| compound | space group | functional | result |
|---|---|---|---|
| SbO₂ | I4₁/amd | DFT (PBE) | electronic DOS in a window of about ±0.2 eV centered on the Fermi energy 0.212 states/eV per atom; energy relative to the C2/c phase 146.5 meV atom⁻¹ |
| WMo | Cmme | revPBE | electronic DOS in a window of about ±0.2 eV centered on the Fermi energy 0.552 states/eV per atom; Fermi-surface average of vF 7.213 10⁵ m/s |